We ran PET-OMat-S (machine-learned potential) on monoclinic Co2IrRu (C2/m, No. 12) (-1.6% uniaxial strain parallel to [010]) and found that its volume is 12.5 Å³ per atom.